Calculated properties

r²SCAN+rVV10 predicts that the reaction N-H* + Hf(NEtMe)4 → N-Hf(NEtMe)3* + HNEtMe (first ligand exchange) on AlN(10-10), outermost Al atoms each bonded to one NH2, outermost N atoms each bonded to one H (surface supercell of 0.93 nm²) (remark: this method missed its lab check on barriers; crowded by its periodic images) has a forward reaction barrier from the adsorbed state of 0.77 eV, an apparent activation energy (TS relative to the separated reactants) of -0.47 eV, an activation energy of the reverse reaction starting from the adsorbed products of 0.41 eV and an overall activation energy, largest rise from any state to a later one, with desorption included of 0.77 eV.
PBEsol gives the [011]-oriented step edge on the aluminum-terminated (100) face of AlNi in Pm-3m, No. 221 (unreconstructed, one layer high, from the vicinal (3 -1 1) surface with terraces 6.1 Å wide, third lowest-energy edge termination in PBEsol at midway chemical potentials, whose least coordinated atom is Al with 4 neighbours, with 1 more Al atom per period than the crystal and its terraces would have) a reduction in step energy per period due to relaxation of 78 meV, a number of missing neighbors within 2.98 Å per step period, in excess of those of the terraces of 12, a translational period parallel to the ledge of 4.05 Å and a step height h of 2.86 Å.